Task: estimate the r²SCAN result for a Zn atom (bonded to 4 O; 3.68 Å from the defect) at an O vacancy (charge +2; the missing O was bonded to 1 Ga and 2 Zn; nearest metals Zn at 1.8 Å, Ga at 2.4 Å, Zn at 2.5 Å, Zn at 2.7 Å and Ga at 2.8 Å) in amorphous In-Ga-Zn oxide (In:Ga:Zn = 1:3:6) (remark: such values missed their lab check; a learned potential made the glass; includes a lasting rearrangement of the glass).
Answer: zinc-67 quadrupolar coupling C_Q 21.7 MHz and ηQ 0.57

Task: estimate the HSE06 on r²SCAN geometries result for a Zn atom (bonded to 5 O; 2.95 Å from the defect) at interstitial H (charge -1; as H on metal; nearest metals Zn at 1.7 Å, Zn at 1.7 Å, Zn at 2.6 Å, Zn at 2.7 Å and Zn at 2.9 Å) in amorphous oxide of In and Zn in the atomic ratio 1:2 (remark: such values missed their lab check; a learned potential made the glass; usually not the lowest form at this charge; includes a lasting rearrangement of the glass; the sign means little, as η is near 1).
Answer: zinc-67 quadrupolar coupling C_Q -19.0 MHz